Q: What does HSE06 give for S replacing O neighboring F at an interstitial site (S_O–Fᵢ) in m-HfO₂ (remark: S_O–F_i can rearrange into a lower defect; the host may rearrange around F_i(0); F_i can rearrange into a lower defect)?
A: The binding energy (positive if they attract) (between neutral defects) is 1.48 eV.

Q: What does HSE06 give for Ge on Zr's site next to Ta on Zr's site in monoclinic ZrO2 [P21/c] (remark: some electrons of Ge_Zr–Ta_Zr(-2) may be the host's own)?
A: The binding energy (positive if they attract) (Fermi level at the conduction band's bottom) is 0.12 eV.